LaReN3 (#167); optB86b-vdW; magnetic moment: 0.00 μB/atom
Sr5Ti5O13 (1-11) (#2); r²SCAN; surface energy: 1.04 J/m2
Ga2GeO5 (#58); Boltzmann equation in r2SCAN; share of the lattice thermal conductivity that is tunnelling between modes at 300 K by the Boltzmann equation in r2SCAN: 18.95 %; ratio of the best direction's lattice thermal conductivity to the worst's at 300 K by the Boltzmann equation in r2SCAN: 1.38; lattice thermal conductivity in r2SCAN at 300 K in the worst direction: 2.52 W/(m K); mean width of the phonons, as a share of their frequency, at 300 K by the Boltzmann equation in r2SCAN: 3.30 %; mean lattice thermal conductivity at 300 K by the Boltzmann equation in r2SCAN: 3.11 W/(m K)
HfCu6Al6 (#71); r²SCAN; density: 6.71 g/cm³; energy above competing phases: -37 meV/atom; cohesive energy: 4.28 eV/atom; states at Fermi level: 0.30 per eV per atom
ScCu2 (#139); r²SCAN; phonon-limited resistivity at 300 K along the best direction in r2SCAN, with any correction for spin-orbit coupling: 11.95 μΩ cm
anorpiment (As2S3) (P-1); TASK; calculated excess of the least direct gap over the band gap in TASK: 0.22 eV
Ga2SnTe (#122); r²SCAN; density: 5.33 g/cm³; energy above competing phases: 36 meV/atom; cohesive energy: 2.98 eV/atom
Y3ZrO (111) (#221); r²SCAN; surface energy: 1.15 J/m2